DFT results

Cd2Zn2Se3Te in C2 was studied in vdW-DF-cx (remark: doubtful: it includes the strain energy of another functional's geometry), where its E_f equals -0.50 eV per atom.
GaAl3As4 in R3m (-1% biaxial strain in the (0001) plane) was studied in PBEsol, where its frequency of the lowest Γ-point optical mode (negative values denote imaginary frequencies) equals 52.92 cm^-1.
Within PBEsol, Ca6STeSe4 in C2/m, monoclinic (remark: doubtful) is found to have a conduction-band effective mass of 0.37 m_e.
Within PBEsol, Pb2PdO3 in Immm, orthorhombic is found to have a cell volume per atom of 15.3 Å^3/atom.